Calculated properties

Within hybrid DFT (HSE06), polar orthorhombic (Pca21) Hf0.5Zr0.5O2 with Cr on 6.25% of the cation sites and compensating vacancies on 1.56% of the O sites (stress-free, one quasi-random Hf15Zr15Cr2O63 cell, single domain, axis 1 the long one and 3 along the polarization as counted from fluorite) (remark: not checked against measurements) is found to have a piezoelectric tensor component e$_{33}$ of -1.47 C/m², a piezoelectric tensor component e$_{31}$ of -1.66 C/m², a piezoelectric tensor component e$_{32}$ of -1.36 C/m², a piezoelectric tensor component e$_{15}$ of -0.29 C/m² and a piezoelectric tensor component e$_{24}$ of 0.50 C/m². Within scalar-relativistic ωB97M-V, an isolated pair of neutral As and La atoms (lowest electronic state found, head-on collision, by centre-of-mass energy) (remark: not checked against measurements) is found to have a minimum interatomic separation R$_{min}$ in a collision at 1000 eV of 0.675 Å and a minimum interatomic separation R$_{min}$ in a collision at 3000 eV of 0.4762 Å. Zr at the Ga position in zinc-blende GaSb (space group F$\bar{4}$3m) was studied in hybrid DFT (HSE06) (remark: an unsure finite-size correction; this method missed its lab check on levels), where its zero-phonon line energy E$_{ZPL}$ for capture of an electron by the defect with charge +1 equals 0.53 eV, its lattice relaxation energy for electron capture by the +1 charge state equals 0.06 eV, its vertical emission energy for radiative electron capture by the +1 state equals 0.47 eV and its emission bandwidth at 300 K for electron capture by a center of charge +1 equals 0.13 eV. gaseous Fe(guan)2 (guan: N,N'-diisopropyl-2-dimethylamidoguanidinato) was studied in PBE0-D3(BJ), where its Fe-N bond distance, center to ligand equals 2.041 Å, its partial charge on the central Fe from IAO population analysis equals 1.21 e and its q$_{Bader}$(Fe), central atom equals 1.28 e. Within r2SCAN+rVV10, pseudomorphic Pb on Mo(100) (2 monolayers) (remark: the slab's magnetism may be an artefact) is found to have a work function Φ of 3.74 eV, a shortest adlayer–Mo(substrate) interatomic distance, first adlayer of 3.00 Å, a Bader atomic charge averaged over the first layer of -0.16 e and an absolute Hirshfeld spin moment per atom of the top layer of 0.00 Bohr magnetons. Within TASK on r2SCAN geometries, 4H-SiC (P63mc) with Al on 1.56% of the C sites (7.6×10²⁰ cm⁻³) (periodic array of neutral dopants, site beside 4 Si (hexagonal), at the undoped r2SCAN lattice, site symmetry 3m, no spin-orbit coupling) (remark: not checked against measurements) is found to have a computed band gap E$_{g}$ of the undoped host of 2.955 eV. The reaction Si-CH3 + HCl → Si-Cl + CH4 of one molecule with one Si-CH3 bond in organosilicate glass (SiCOH) with one methyl group to three Si (modelled as Si30C10O55H30) (at one 1.84 Å bond picked for a low product, with the attacked Si bonded to 3 O and 1 C, and the leaving C to 3 H and 1 Si at angles of 111°, 111° and 111° to the bond, in the product) was studied in r2SCAN+rVV10 (remark: the glass is a bond-switching model), where its Bader effective charge of the Si being attacked equals 3.20 e and its atoms-in-molecules (AIM) net charge of the molecule's chlorine equals -0.77 e. Within PBEsol ΔSCF on r2SCAN+rVV10 geometries, a Si atom (in SiH2; bonded to 2 H, and to 2 O and Zr of the surface) of reacted SiH2I2 (split into SiH2 (on O and Zr), I (on Zr) and I (with no bond to the surface)) on hydroxylated monoclinic ZrO$_{2}$($\bar{1}$11) surface (4.5 bridging OH/nm²) (areal coverage of 0.75 per square nanometer) (remark: its lab check passed, but had no case like this; other products may be lower) is found to have a Si 2p3/2 binding energy (referenced to the vacuum level of the adsorbate-free surface, calibrated to one measured line) of 106.36 eV. the reaction Al(C2H5)3* → Al(C2H5)2* + C2H5* on Al/Co-terminated CoAl(110) was studied in harmonic transition-state theory on optB88-vdW//rev-vdW-DF2 (remark: the same calculation in rev-vdW-DF2 missed its lab check on barriers; no saddle, as the path falls straight to the products), where its log₁₀ of the forward rate constant k$_{f}$ (s⁻¹) at 200 °C equals 13.0, its log₁₀ of the forward rate constant k$_{f}$ (s⁻¹) at 300 °C equals 12.9, its log₁₀ of the forward rate constant k$_{f}$ (s⁻¹) at 400 °C equals 12.8, its log10 of the site-normalized backward rate constant in s⁻¹ at unit coverages, 300 °C equals 9.2 and its log10 of the reaction probability per gas-surface collision at 300 °C equals 0.0. Within DFT (PBEsol), the band of the antisymmetric deformation of CH3 bonded to C (2 modes per cell) at the reacting site after the step N-H* + Si(nPr)Cl3 → N-Si(nPr)Cl2* + HCl on NH$_{2}$/NH-terminated β-Si$_{3}$N$_{4}$(0001) (6.0 NH$_{2}$ nm⁻², 6.0 NH nm⁻²) (cell area 1.5 nm²) (remark: such values missed their lab check in r2SCAN+rVV10; the product may have lower forms) is found to have a mean harmonic wavenumber weighted by IR intensity of 1422 cm^-1. Within harmonic transition-state theory on optB88-vdW//rev-vdW-DF2, scission of surface-bound CCHCCHC into surface-bound CCHC and CHC on Ru(0001) predosed with O to 9.8 atoms/nm² (surface cell area 1.02 nm²) (remark: the same calculation in rev-vdW-DF2 missed its lab check on clean surfaces' barriers; the layer rearranges into a higher form than its reference, and a lower one may exist; no saddle was found on the path) is found to have a log₁₀ of the forward rate constant k$_{f}$ (s⁻¹) at 200 °C of -5.1, a log₁₀ of the forward rate constant k$_{f}$ (s⁻¹) at 300 °C of -1.7, a log₁₀ of the forward rate constant k$_{f}$ (s⁻¹) at 400 °C of 0.6 and a log10 of the site-normalized backward rate constant in s⁻¹ at unit coverages, 300 °C of 3.2. Within r2SCAN+rVV10, a gain peak (mostly the symmetric C-H stretch of CH3 bonded to N; the lower in wavenumber of 2 such) in the infrared difference spectrum (after less before, reacting groups only, field normal to the surface, 20 cm-1 line width) of the step O-H* + SiMe2(NMe2)2 → O-SiMe(NMe2)2* + CH4 on hydroxylated α-cristobalite SiO$_{2}$(101) (single silanols, 4.9 OH/nm²) (cell area 1.6 nm²) (remark: such values missed their lab check in r2SCAN+rVV10; the product may have lower forms) is found to have a harmonic vibrational wavenumber ν̃ of 2949 cm^-1. gaseous SiHF2I⁻ (doublet, anion of: difluoroiodosilane) was studied in ωB97X-D3(BJ), where its maximum F–Si–H valence angle equals 105 deg, its smallest F–Si–I valence angle equals 94 deg, its maximum F–Si–I valence angle equals 160 deg and its hydrogen–silicon–iodine angle equals 93 deg. Within RPBE ΔSCF on r2SCAN+rVV10 geometries, a surface Ti atom (bonded to H and 8 Si, and to Si of the adsorbate; level with the adsorbate-free surface's top heavy atom) beside reacted SiH2Cl2 (split into SiH2 (on Si and Ti) and 2 × Cl (on Ti)) on bare C54-phase TiSi$_{2}$(001) (areal coverage of 0.64 per square nanometer) (remark: its lab check passed, but had no case like this; the thin slab distorts; the surface is metastable, as it has a lower form; its calibration, in a metal, may not carry over; other products may be lower) is found to have a Ti 2p3/2 core-level binding energy relative to E$_{F}$ (calibrated against one experimental peak) of 453.83 eV. Within r2SCAN+rVV10, the reaction Hf(NMe2)4 → C8H23HfN4* + H* (by C-H scission; Hf(NMe2)4 = tetrakis(dimethylamido)hafnium) at a full inhibitor layer of butanethiol (bound by BuSH → C4H9S* + ½ H2; 5.4 per nm²) on clean (111) facet of Pt (1.67 nm² supercell) (remark: not checked against measurements; a higher saddle may lie on the way; a surface atom is drawn up, over an unknown barrier; an unconfirmed saddle) is found to have a transition-state energy referenced to the reactants at infinite separation of 1.90 eV, an activation energy from the adsorbed state of 2.53 eV and a shift of the transition-state energy by the inhibitor, inhibited less uninhibited surface, each at its best site of 5.43 eV. Within rev-vdW-DF2, Hf(NH2)(HI)I2 adsorbed on Hf/N-terminated HfN(100) (remark: the program warned about an electronic state) is found to have a Hf–N bond length in the adsorbate of 2.19 Å and a longest N-H bond length in the adsorbate of 1.03 Å. Within HSE06-D3(BJ)//r2SCAN+rVV10, the reaction [C5H7O2]* + Ru(tmm)(CO)3 → [C5H7O2]Ru(tmm)(CO)2* + CO (Ru(tmm)(CO)3 = tricarbonyl(trimethylenemethane)ruthenium) at a full inhibitor layer of acetylacetone (enol) (bound by Hacac + OH* → C5H7O2* + H2O; 2.8 per nm²), less one molecule per cell, on Cu$_{2}$O(100) with 5.6×10¹⁴ cm⁻² bridging OH (copper native oxide model) (1.43 nm² supercell) (remark: not checked against measurements; an unconfirmed saddle) is found to have a transition-state energy referenced to the reactants at infinite separation of 1.67 eV and an activation energy from the adsorbed state of 2.38 eV. Within B3LYP-D4/C-PCM, Ti-O bond breaking by HF(aq) plus H$_{3}$O⁺(aq) in TiO$_{2}$ modeled as a TiF$_{3}$-OTi(OH)$_{3}$ cluster (route starting with metal binding of the new group, in 1 M pre-associated etchant with 3 extra explicit solvent waters) (remark: this method missed its lab check; the metal has fewer neighbors than in many solids, so may react far more easily than its film; the metal may hold too few waters; ωB97M-V's barriers on metals are below measured ones; forms with a further bridge, which can be much lower, were left out) is found to have a ΔG(lower → upper point) at T = 25 °C using the barrier-determining pair from ωB97M-V of 36.0 kJ mol⁻¹. Within rev-vdW-DF2, MoCp(CO)2(NO) adsorbed on Mo(321) is found to have a minimum Mo(ads)-Mo(surf) bond distance of 2.87 Å, a shortest interfacial C–Mo bond, adsorbate C to surface Mo of 2.19 Å, a shortest interfacial O–Mo bond, adsorbate O to surface Mo of 2.10 Å, a shortest interfacial N–Mo bond, adsorbate N to surface Mo of 2.04 Å, a longest Mo-C bond length in the adsorbate of 2.36 Å and a longest intra-adsorbate C-C bond length of 1.43 Å. gaseous Pd(PF3)3 (name: tris(trifluorophosphine)palladium) was studied in ωB97M-V//ωB97X-D3(BJ) (remark: not checked against measurements), where its vertical ionisation energy (VIE) equals 9.63 eV, its adiabatic IP equals 8.40 eV, its vertical electron affinity EA_v equals 0.92 eV, its adiabatic electron affinity equals 1.30 eV and its first VDE of the corresponding monoanion equals 1.70 eV. An O atom (bonded to 2 In and 2 Ga; 3.98 Å from the defect) at an O vacancy holding one H (charge -1; as H on metal; the missing O was bonded to 3 In and 1 Ga; nearest metals Ga at 1.6 Å, In at 1.7 Å, In at 2.3 Å, In at 2.5 Å and Ga at 3.7 Å) in amorphous phase of In-Ga-Zn-O with 3:2:1 cation stoichiometry was studied in LAK on r2SCAN geometries (remark: such values missed their lab check; a learned potential made the glass; it may ionize in a larger cell; metals trap two of the electrons, and in HSE06 such forms are almost never as stable as charge +1), where its ¹⁷O C_Q equals 2.58 MHz. Within HSE06 on r2SCAN geometries, a Zn atom (bonded to 5 O at 1.97 to 2.31 Å) in amorphous phase of In-Ga-Zn-O with 2:3:1 cation stoichiometry (melt-quench model no. 1, without defects) (remark: such values missed their lab check; a learned potential made the glass) is found to have a C_Q(⁶⁷Zn) of -18.2 MHz. Within DFT (r2SCAN), a Ga atom (bonded to 5 O at 1.88 to 2.05 Å) (the lower in coupling of 2 such) in amorphous Ga$_{2}$O$_{3}$ (a-Ga$_{2}$O$_{3}$) (melt-quench model no. 3, without defects) (remark: such values missed their lab check; a learned potential made the glass) is found to have a C_Q(⁷¹Ga) of -13.5 MHz and a η$_{Q}$ of 0.60. Pbca-phase Hf$_{0.5}$Zr$_{0.5}$O$_{2}$:Ge (Ge on 3.12% of cation sites) containing uncompensated vacancies on 1.56% of O sites (zero external stress, random alloy modelled by one Zr$_{16}$Hf$_{15}$GeO$_{63}$ SQS) was studied in DFT (PBEsol) (remark: not checked against measurements), where its pseudocubic short-axis length equals 5.003 Å, its b$_{pc}$ (a$_{pc}$ ≤ b$_{pc}$ ≤ c$_{pc}$) equals 5.074 Å and its length of the longest pseudocubic cell edge equals 5.241 Å.